* clean Ru(0001), reaction C8H18O3P* + H2O → OctPO3H2 + OH* at a full inhibitor layer of octylphosphonic acid (bound by OctPO3H2 → PC8H18O3* + ½ H2; 5.7 per nm²), A = 1.57 nm² per cell: RPBE//r2SCAN+rVV10 (remark: r2SCAN+rVV10 missed its lab check on layers' densities and losses; other bonds change too) E(separated products) − E(separated reactants) -1.99 eV